Simulation summary

With r²SCAN+rVV10, we obtain for the band of the O-H stretch of weakly hydrogen-bonded OH bonded to Si (the 3rd highest in wavenumber of 3 such; one mode per cell) at the reacting site after the step O-H* + HfCp2Cl2 → O-Hf(C5H5)2Cl* + HCl on Q³ α-cristobalite SiO₂(101) surface (4.9 SiOH nm⁻²) (1.6 nm² surface cell) (remark: the product may have lower forms) a mean length of the stretching bonds of 0.968 Å, a Cartesian force constant between the bond's two atoms (along the bond) of 46.4 eV/Å² and a hydrogen-bond length from H to Cl of 2.39 Å.